At the r²SCAN level, the (111) surface of CsCl-type LaCd (Pm-3m, No. 221) (terminated by Cd over La) shows a vacuum work function of 3.47 eV.
At the DD-RSH-CAM level, a native Be interstitial in Be1 Cd1 S2 (Pna2_1, No. 33) shows a trap level Et − Ev (+2/+1) of 2.74 eV, a trap depth Ec − Et (+2/+1) of 1.41 eV, a trap level Et − Ev (+1/0) of 3.26 eV, a trap depth Ec − Et (+1/0) of 0.89 eV, a trap level Et − Ev (0/−1) of 3.68 eV and a trap depth Ec − Et (0/−1) of 0.47 eV.
According to HSE, the (10-1) surface of Pb1 Se3 (P2_1/m, No. 11) (terminated by Se over Se and Pb, from the bulk band edges) has an IP of 4.99 eV.
At the r²SCAN with HSE06 band edges level, a Cr substitutional on Ge in alpha-cristobalite GeO2 (P4_12_12, No. 92) shows a trap level Et − Ev (+2/+1) of 0.86 eV, a trap depth Ec − Et (+2/+1) of 4.59 eV, a trap level Et − Ev (+1/0) of 2.43 eV, a trap depth Ec − Et (+1/0) of 3.01 eV, a trap level Et − Ev (0/−1) of 5.05 eV and a trap depth Ec − Et (0/−1) of 0.40 eV.